compound, case, theory, remark, result
"mono-F-terminated Ge(110), one F per top-layer Ge", "etch step (*Ge)GeF3 + Br(g) → *Ge• + GeBrF3(g) (Br• breaking the last Ge-Ge back bond; once the site has reacted with 2 F2), in-plane supercell area: 1.36 nm2", transition-state theory on r²SCAN+rVV10, this method missed its lab check on barriers; semilocal DFT tends to lower or remove radicals' barriers; without the halogen atom's spin-orbit coupling, "log10 r (r in s⁻¹ per free site) from the gas phase at 1 Torr, 25 °C 2.3; log10 r (r in s⁻¹ per free site) from the gas phase at 1 Torr, 250 °C 3.1; log10 r (r in s⁻¹ per free site) from the gas phase at 1 Torr, 600 °C 3.5"
low-cristobalite SiO₂(101) carrying 4.9 single (Q³) SiOH groups per 100 Å², "reaction Ta-O-H* + InMe3 → Ta-O-InMe2* + CH4 (next cycle's ligand exchange; following O-H* + TaCl5 → O-TaCl4* + HCl and then O-TaCl4* + H2O → O-TaCl3(OH)* + HCl and then O-TaCl3(OH)* + H2O → O-TaCl2(OH)2* + HCl and then O-TaCl2(OH)2* + H2O → O-TaCl(OH)3* + HCl and then O-TaCl(OH)3* + H2O → O-Ta(OH)4* + HCl; the grafted Ta is bonded to one O and one OH of the surface), computational cell spanning 1.63 nm^2", transition-state theory on HSE06-D3(BJ)//r²SCAN+rVV10 with a ωB97M-V cluster correction, r2SCAN+rVV10 missed its lab check on barriers, log10 of the barrier-crossing rate in s⁻¹ per vacant site from the gas phase at 400 °C and 1 Torr 3.9; log10(k/s⁻¹) from the adsorbed state at 100 °C 7.6; log10(k/s⁻¹) from the adsorbed state at 200 °C 8.5; log10(k/s⁻¹) from the adsorbed state at 300 °C 9.2; log10(k/s⁻¹) from the adsorbed state at 400 °C 9.6